DFT results

When ordered PuSe₀.₇₅S₀.₂₅ [No. 221] is calculated with PBEsol, the E_mix (ref. PuSe and PuS, both Fm-3m) is 21.38 meV per atom, the ν_H is 0.272, the longitudinal sound velocity v_l (polycrystalline) is 3.492 km/s, the shear sound speed (polycrystalline) is 1.954 km/s and the Debye temperature derived from elastic moduli is 226.7 K.